Computed values

PBEsol ΔSCF on r²SCAN geometries gives a Ta atom (bonded to 5 C at 2.14 to 2.33 Å; 2.2 Å from the defect's centre; in the electrode's outer plane) at an O vacancy (2.1 Å into the monoclinic HfO2(001) from the electrode's outer plane) in a stack of monoclinic HfO₂(001) sandwiched between TaC(001) electrodes (remark: atoms' shifts narrowly missed their lab check; one small model of the interface; the stack has a lower, rebuilt form; atoms move off their sites) a ΔEB(Ta 4f) relative to the same atom in the defect-free system of -0.07 eV, an initial-state component of the Ta 4f CLS vs. the same atom in the defect-free cell of -0.12 eV and a final-state component of the Ta 4f CLS vs. the same atom in the defect-free cell of 0.05 eV.